Simulation summary

## Y2Au2ZnHg2 (P-1), P-1 order with 75% unlike pairs
r²SCAN results
remark: doubtful: a label or description may not fit the structure that was computed
density of electronic states g(E) within roughly 0.4 eV on either side of the Fermi level: 0.480 states/eV per atom
energy relative to the Cm ordering: 0.387 meV atom⁻¹

## Zr2PtS6 (P-3m1)
r2SCAN+rVV10 results
orientationally averaged effective hole mass (harmonic average): 1.055 mₑ

## RbCuGaF6 (P312)
GGA-PBEsol results
589 nm reflectivity: 4.446 %
refractive index at 589 nm: 1.534
extinction coefficient κ (λ = 589 nm): 0.000
refractive index at 193 nm: 1.652
extinction coefficient κ (λ = 193 nm): 0.090

## inverse Heusler Mn2CoSi
MACE-MPA-0 (machine-learned potential) results
mean atomic volume: 10.8 Å3/atom

## antipolar orthorhombic zirconia, [010], [001] shear strain component = +3%
MACE-MPA-0 (machine-learned potential) results
ΔE vs. the undeformed cell: 3.286 meV atom⁻¹
σ_shear: 2.979 GPa

## lead sulfide (P6_3mc)
r2SCAN+rVV10 results
unit cell dimension a: 3.978 Å
c: 17.19 Å
theoretical density: 6.745 g/cc
average nearest-neighbour interatomic distance: 2.682 Å
minimum first-shell coordination distance d_min of Pb: 2.682 Å
longest center-to-vertex distance in the Pb coordination polyhedron: 2.682 Å
experiment: PbS (Fm-3m): density = 7.5 g/cm³ (300 K)

## Ba3CaO4 (Cmmm)
MACE-MPA-0 (machine-learned potential) results
mean atomic volume: 19.9 Å3/atom

## URhIn (P-62m)
N12 results
E_f: -0.38 eV per atom

## Cu2Ag7 (P-31m), under 6 GPa
r²SCAN results
density of electronic states g(E) within roughly 0.2 eV on either side of the Fermi level: 0.223 states/eV per atom

## MgHf2Pt4Zn (R-3m), +2.4% axial strain in the [0001] direction
r²SCAN results
unit cell dimension a: 4.511 Å
c: 22.79 Å
theoretical density: 15.21 g/cc
average nearest-neighbour interatomic distance: 2.761 Å
minimum first-shell coordination distance d_min of Mg: 2.754 Å
longest center-to-vertex distance in the Mg coordination polyhedron: 2.888 Å

## Ba6InBiSb (P-6)
SevenNet-0 (machine-learned potential) results
E_f: -0.79 eV per atom

## CdCu4S5 (I-4)
MACE-MPA-0 (machine-learned potential) results
Voigt–Reuss–Hill shear modulus: 20.11 GPa
polycrystalline Young's modulus (Hill): 55.08 GPa
C11: 90.52 GPa
C12: 54.96 GPa
C13: 64.35 GPa
C33: 85.94 GPa